Computed values

ordered Sn$_{0.25}$Si$_{0.75}$ (C2/m), neutral antisite Sn on the Si sublattice (site 2 of 3), 32-atom host supercell; r²SCAN; density of electronic states g(E) within roughly 0.4 eV on either side of the Fermi level 0.141 states/eV per atom
Au$_5$Ag$_2$In$_6$Sb$_2$ (P1), neutral Au vacancy (site 4 of 5), 30-atom host supercell; r²SCAN; density of electronic states g(E) within roughly 0.4 eV on either side of the Fermi level 0.312 states/eV per atom